First-principles data

Formula & Space group & System & Theory & Average DOS within approximately ±0.4 eV of the Fermi level [states/eV per atom] \\
\hline
trigonal InGaAsSb & P3m1 & point defect $\mathrm{Sn_{Sb}}$, dopant: Sn, 11.1% & DFT (PBE) & 0.163 \\
tetragonal Si$_{4}$C$_{3}$Ge & P$\bar{4}$m2 & - & DFT (PBE) & 0.166 \\